DFT results

Q: What does r2SCAN meta-GGA give for CaYPd2Ga2 (P-3m1)?
A: The density of states at the Fermi energy is 0.57 per eV per atom.

Task: estimate the r2SCAN+rVV10 result for FrCuCl4 (C2/c).
Answer: formation enthalpy -1.21 eV per atom

Task: estimate the r2SCAN+U result for Ba2Ni(BO3)2 (C2/m).
Answer: formation enthalpy -2.72 eV per atom

Q: What does r2SCAN+rVV10 give for C20H28N8Na2NiO6 (P-1)?
A: The number of 2p electrons per nitrogen atom in filled states is 3.3, the band center ε_2p − E_VBM of occupied N states is -4.17 eV, the number of 1s electrons per hydrogen atom in filled states is 0.6 and the band center ε_1s − E_VBM of occupied H states is -5.86 eV.

Task: estimate the r2SCAN+rVV10 result for Cu3NpBr8 (R-3m).
Answer: density of states at the Fermi level with spin-orbit coupling 0.65 per eV per atom

Task: estimate the r2SCAN meta-GGA result for Na2ZnGe2S6 (Cc).
Answer: mean Bader charge on sodium atoms 0.88 e, mean Bader charge on zinc atoms 0.95 e, mean Bader charge on germanium atoms 1.44 e and mean Bader charge on sulfur atoms -0.93 e

Q: What does r2SCAN meta-GGA give for Ba2SrWO6 (R-3)?
A: The pressure coefficient of the band gap dE_g/dP is 16.3 meV/GPa, the theoretical volume deformation potential of the band gap a_V is -1.83 eV, the theoretical hydrostatic deformation potential of the lowest direct gap (dE/d ln V) is -1.89 eV and the bulk modulus under hydrostatic loading is 113 GPa.

Q: What does r2SCAN meta-GGA give for CoIrP (F-43m)?
A: The plasma energy is 6.77 eV, the root-mean-square Fermi velocity is 8.04 ×10⁵ m/s and the ρ_0λ product is 8.70 ×10⁻¹⁶ Ω m².